tin on the zinc site near the interface of a-Al$_{2}$O$_{3}$ on a-InGaZn$_{4}$O$_{7}$ (0.3 Å deep in a-InGaZn$_{4}$O$_{7}$, measured from interface 1) was studied in HISS (remark: one site in one model; a metastable level in HSE06; the glass itself may hold the carrier; the same calculation in HSE06 missed its lab check), where its transition level above valence band of amorphous InGaZn4O7 (+1/0) equals 2.83 eV.